## hexagonal Zr4GaGeC2 [P-6m2], V(Ge)× defect, cell size N_atoms = 32
r²SCAN results
near-Fermi-level density of states (DOS, window half-width ≈ 0.4 eV): 0.387 states/eV per atom

## monoclinic zirconium trisulphide (ZrS3) [P2_1/m], two-dimensional crystal, layer number N = 1
CHGNet 0.3.0+D3(BJ) (machine-learned potential) results
energy of cleavage: 0.4 J/m2